Formula; Space group; Functional; States at the Fermi level [per eV per atom]
Ga2Zn2Ag3; #12; r2SCAN; 0.29
GaCuPtBa; #160; r2SCAN; 0.55
Fe2EuB6; #71; r2SCAN; 0.25
TaSnSb; Fddd; r2SCAN; 0.40
Np2Rb2S5; #64; r²SCAN+rVV10; 0.035
Ag2LaSr; #123; r2SCAN; 0.77
LaCoN3; Cmmm; r2SCAN; 0.19
ScYSb2; #166; r²SCAN+rVV10; 0.13
Ir2Co7Fe; #2; r2SCAN; 0.66
PuRh3B2; P6/mmm; r2SCAN; 0.43
Ra2PtCmO6; #225; r2SCAN; 1.00
Sc4GeSe2; #63; r2SCAN; 0.65